Computed values

r2SCAN+rVV10 + transition-state theory with a kT/h prefactor run on near-interface Ga dangling bond with three N back-bonds at SiO2 on both polar faces of Al0.25Ga0.75N, 0.6 Å into the Al0.25Ga0.75N from interface 1, the metal face, (0001), of Al0.25Ga0.75N against SiO2, total charge 0, reaction: among the atoms of Ga-Cl + H2O, a step that breaks Al-Cl and forms Al-O (remark: one path at one site in one model; a more direct path may be much lower; may include a change elsewhere in the stack; not checked against measurements) finished: log10 of the reverse rate per second (at 125 °C) = -10.8, log10 of the reverse rate per second (at 400 °C) = -0.9